Calculated properties

r2SCAN+SOC run on TlNa4I5 [Immm] (remark: doubtful) finished: electron effective mass m* = 0.68 m_e
r2SCAN run on CsMgInAs2 [C2/m] finished: electron effective mass m* = 0.18 m_e
mTASK run on Al2GaBN4 [I-4] finished: electron effective mass m* = 0.42 m_e
vdW-DF2 run on Pb5SSe2Te2 [Immm] (remark: doubtful) finished: electron effective mass m* = 0.16 m_e
vdW-DF2 run on CsMnInCl6 [P312] finished: electron effective mass m* = 1.14 m_e
r2SCAN run on Ga3AlBAs5 [Imm2] finished: electron effective mass m* = 0.14 m_e
HSE06+D3(BJ) run on Mo2WS5Te [Cm] finished: electron effective mass m* = 0.60 m_e
rev-vdW-DF2 run on Si2S3 [R-3] finished: electron effective mass m* = 0.60 m_e
rVV10 run on Ir2I5Br [Cm] finished: electron effective mass m* = 0.77 m_e
GAM run on BiCuTlCl6 [C2] finished: electron effective mass m* = 1.75 m_e
r2SCAN+D3(BJ)-ATM run on ZrBrCl [P21/m], freestanding sheet, thickness of 2 layers (remark: doubtful) finished: electron effective mass m* = 0.55 m_e
LDA run on Cs3ClBr2 [P-3m1] finished: electron effective mass m* = 0.38 m_e
r2SCAN run on Cu2KRbH4 [F-43m] finished: electron effective mass m* = 0.25 m_e
r2SCAN+D3(BJ) run on Bi7SbS12 [Pm] finished: electron effective mass m* = 0.50 m_e
PBEsol run on TiHfMgO5 [Cmc21] (remark: doubtful) finished: electron effective mass m* = 2.41 m_e
r2SCAN+D3(BJ)-ATM run on Cu2ZnI4 [I-42m] finished: electron effective mass m* = 0.27 m_e
HISS+SOC run on Zn4CdS2Te3 [R3m] finished: electron effective mass m* = 0.18 m_e
PBEsol run on AlGa4P3Sb2 [Cm] finished: electron effective mass m* = 0.23 m_e
LDA run on Hf2SSe3 [P21/m], freestanding sheet, thickness of 2 layers (remark: doubtful) finished: electron effective mass m* = 0.38 m_e
HSE06 run on Ag2MgSiTe4 [I-42m] finished: electron effective mass m* = 0.15 m_e
r2SCAN+D4 run on SrCaZnAs2 [Cmc21] finished: electron effective mass m* = 0.31 m_e
LDA run on InSiTe3 [C2/m] (remark: doubtful) finished: electron effective mass m* = 0.09 m_e
WC run on Ag2La2CaSrTe6 [Pm] finished: electron effective mass m* = 0.42 m_e
rev-vdW-DF2 run on Th3ZrN4I4 [I4mm] finished: electron effective mass m* = 1.09 m_e
r2SCAN+rVV10 run on CdCa2I6 [P-31m], freestanding sheet, thickness of 4 layers (remark: doubtful) finished: electron effective mass m* = 0.55 m_e
HSE06+D3 run on TeS2 [C2], freestanding sheet, thickness of 2 layers finished: electron effective mass m* = 0.88 m_e
HSE12 run on rocksalt MgTe (remark: doubtful) finished: electron effective mass m* = 0.22 m_e
r2SCAN run on BiInTe2 [R3m] finished: electron effective mass m* = 0.23 m_e
r2SCAN+rVV10 run on In2SeS [Imm2] finished: electron effective mass m* = 0.15 m_e
r2SCAN run on SnPb2CaTeS3 [Pm] finished: electron effective mass m* = 0.36 m_e
PBEsol run on SrAsH [P21/m] finished: electron effective mass m* = 0.38 m_e
TASK run on YGaI4 [C2/m], sheet, 3 layers (remark: doubtful: the result may have an error that comes from the set-up or the analysis) finished: electron effective mass m* = 0.79 m_e